Calculated properties

water attack on cluster-modeled InN (In(OH)<sub>2</sub>(H<sub>2</sub>O)-NH<sub>2</sub>) with In-N bond rupture in aqueous solution, neat H₂O, hydrolytic route, 3 added explicit H₂O | r2SCAN-D4/SMD//B3LYP-D4 (remark: this method missed its lab check; the change with temperature is unreliable; the metal has fewer neighbors than in many solids, so may react far more easily than its film; the metal may hold too few waters; ωB97M-V's barriers on metals are below measured ones) | log10 k (Eyring, per bond, k in s⁻¹, 80 °C, pure water) 6.8 | log10 k (Eyring, per bond, k in s⁻¹, 160 °C, pure water) 6.8
HF-mediated Si–O bond cleavage of Si(OH)<sub>3</sub>-OH in water, no further explicit waters, etchant at 1 mol/L, associative path | DLPNO-CCSD(T)/CBS//B3LYP-D4 plus ωB97M-V/SMD solvation (remark: this method missed its lab check; the change with temperature is unreliable) | log10 of the per-bond transition state theory rate in s⁻¹ at 80 °C in 1 M etchant -3.7
the aqueous cleavage of the Ga-P bond of Ga(OH)2(H2O)-PH2 (a cluster model of GaP) by water, 2 further explicit waters, in pure water, hydrolysis | LC-ωPBE-D3(BJ)/SMD//B3LYP-D4 (remark: this method missed its lab check; the change with temperature is unreliable; the metal has fewer neighbors than in many solids, so may react far more easily than its film; the metal may hold too few waters; ωB97M-V's barriers on metals are below measured ones) | log10 k (Eyring, per bond, k in s⁻¹, 80 °C, pure water) 3.2 | log10 k (Eyring, per bond, k in s⁻¹, 160 °C, pure water) 3.2
OH⁻-induced splitting of Si(OH)<sub>3</sub>-OSiH<sub>3</sub> (SiO<sub>2</sub> model cluster) at its Si–O bond under aqueous conditions, no further explicit waters, etchant at 1 mol/L, associative path | r2SCAN-D4/SMD//B3LYP-D4 (remark: this method missed its lab check; the change with temperature is unreliable; with so few waters the separated reactants lie too high, so the etchant seems too reactive) | log10 of the per-bond transition state theory rate in s⁻¹ at 80 °C in 1 M etchant 4.4
HF-induced Si-Br cleavage in Si(SiH<sub>3</sub>)<sub>3</sub>-Br (halogen-etched Si cluster model, aqueous), no further explicit waters, etchant at 1 mol/L, direct path with no adduct | DLPNO-CCSD(T)/CBS//B3LYP-D4 plus ωB97M-V/SMD solvation (remark: this method missed its lab check; the change with temperature is unreliable) | log10 of the per-bond transition state theory rate in s⁻¹ at 80 °C in 1 M etchant -12.3
aqueous-phase Ga–O bond scission in the Ga<sub>2</sub>O<sub>3</sub> cluster model Ga(OH)<sub>2</sub>(H<sub>2</sub>O)-OGa(OH)<sub>2</sub>(H<sub>2</sub>O) by HO<sub>2</sub>⁻ without O–O cleavage in the anion, with 3 extra explicit water molecules and 1 M etchant, route where the new group first attaches to the metal | PBE0-D3(BJ)/SMD//B3LYP-D4 (remark: this method missed its lab check; the change with temperature is unreliable; the metal has fewer neighbors than in many solids, so may react far more easily than its film; the metal may hold too few waters; ωB97M-V's barriers on metals are below measured ones; forms with a further bridge, which can be much lower, were left out) | log10 of the per-bond transition state theory rate in s⁻¹ at 80 °C in 1 M etchant 5.8
aqueous cleavage of the B-N bond of B(OH)2-NHB(NH2)2 (a cluster model of boron nitride) by HF, 3 added explicit waters, c(etchant) = 1 mol/L, along the associative path | PBE0-D3(BJ)/SMD//B3LYP-D4 (remark: this method missed its lab check; the change with temperature is unreliable) | log10 of the per-bond transition state theory rate in s⁻¹ at 80 °C in 1 M etchant 2.1
the aqueous cleavage of the Si-O bond of Si(OSiH3)2(NH2)-OSiH3 (a cluster model of silicon oxynitride) by H3PO4, 3 further explicit waters, etchant at 1 mol/L, associative path | r2SCAN-D4/SMD//B3LYP-D4 (remark: this method missed its lab check; the change with temperature is unreliable; probably overstates the barrier, as another protonated group would leave first) | log10 of the per-bond transition state theory rate in s⁻¹ at 80 °C in 1 M etchant 5.0 | log10 of the per-bond transition state theory rate in s⁻¹ at 160 °C in 1 M etchant 4.9
the aqueous cleavage of the Si-O bond of Si(CH3)3-OSiH3 (a cluster model of a low-k organosilicate) by H2PO4⁻, 3 further explicit waters, etchant at 1 mol/L, direct path with no adduct | LC-ωPBE-D3(BJ)/SMD//B3LYP-D4 (remark: this method missed its lab check; the change with temperature is unreliable) | log10 of the per-bond transition state theory rate in s⁻¹ at 80 °C in 1 M etchant -6.4 | log10 of the per-bond transition state theory rate in s⁻¹ at 160 °C in 1 M etchant -4.6
reaction in which HCl cleaves the Zr–N bond of ZrF<sub>3</sub>-NHZr(OH)<sub>3</sub>, a model fragment of an oxidised zirconium nitride surface, in an aqueous medium, microsolvated by 3 additional H2O, c(preassociated etchant) = 1 mol/L, entering ligand first adds to the metal center | ωB97M-V/C-PCM//B3LYP-D4 (remark: this method missed its lab check; the change with temperature is unreliable; the metal has fewer neighbors than in many solids, so may react far more easily than its film; the metal may hold too few waters; ωB97M-V's barriers on metals are below measured ones; forms with a further bridge, which can be much lower, were left out) | log10 of the reaction rate per bond in 1/s from the Eyring equation at 80 °C with the preassociated etchant complex at 1 M 1.7
aqueous-phase Si–O bond scission in the SiO<sub>2</sub> cluster model Si(OSiH<sub>3</sub>)<sub>2</sub>F-OSiH<sub>3</sub> by HO<sub>2</sub>⁻ without O–O cleavage in the anion, 3 added explicit waters, c(etchant) = 1 mol/L, along the associative path | LC-ωPBE-D3(BJ)/SMD//B3LYP-D4 (remark: this method missed its lab check; the change with temperature is unreliable) | log10 of the per-bond transition state theory rate in s⁻¹ at 80 °C in 1 M etchant 2.5
aqueous Si-Si bond oxidation reaction SiH<sub>2</sub>(OH)-SiF<sub>3</sub> + H<sub>2</sub>O<sub>2</sub> (cluster model of silicon), stepwise oxidation mechanism, 3 additional explicit waters, etchant concentration 1 mol/L | r2SCAN-D4/SMD//B3LYP-D4 (remark: this method missed its lab check; the change with temperature is unreliable) | log10 of the per-bond transition state theory rate in s⁻¹ at 80 °C in 1 M etchant 8.8
the aqueous cleavage of the Si-N bond of SiH3-NHSiH3 (a cluster model of hydrogen-rich nitride or polysilazane) by water, 3 further explicit waters, in pure water, associative path | LC-ωPBE-D3(BJ)/SMD//B3LYP-D4 (remark: this method missed its lab check; the change with temperature is unreliable; ωB97M-V's Si-N barriers are far below those from measured etch rates) | log10 k (Eyring, per bond, k in s⁻¹, 80 °C, pure water) -2.1 | log10 k (Eyring, per bond, k in s⁻¹, 160 °C, pure water) -0.7
the aqueous cleavage of the Si-N bond of Si(CH3)3-NHSiH3 (a cluster model of SiCN) by OH⁻, 3 further explicit waters, etchant at 1 mol/L, associative path | LC-ωPBE-D3(BJ)/SMD//B3LYP-D4 (remark: this method missed its lab check; the change with temperature is unreliable; ωB97M-V's Si-N barriers are far below those from measured etch rates) | log10 of the per-bond transition state theory rate in s⁻¹ at 80 °C in 1 M etchant -3.8
the aqueous cleavage of the Si-O bond of Si(OH)F2-OSiH3 (a cluster model of SiO2) by water (helped by H2SO4), 3 further explicit waters, etchant at 1 mol/L, its parts already together, associative path | PBE0-D3(BJ)/SMD//B3LYP-D4 (remark: this method missed its lab check; the change with temperature is unreliable) | log10 of the reaction rate per bond in 1/s from the Eyring equation at 80 °C with the preassociated etchant complex at 1 M 3.0 | log10 of the reaction rate per bond in 1/s from the Eyring equation at 160 °C with the preassociated etchant complex at 1 M 3.0
the aqueous cleavage of the Si-C bond of Si(OH)3-CH2NH2 (a cluster model of a low-k film, as made or after a plasma) by HF, 3 further explicit waters, etchant at 1 mol/L, associative path | r2SCAN-D4/SMD//B3LYP-D4 (remark: this method missed its lab check; the change with temperature is unreliable) | log10 of the per-bond transition state theory rate in s⁻¹ at 80 °C in 1 M etchant -4.1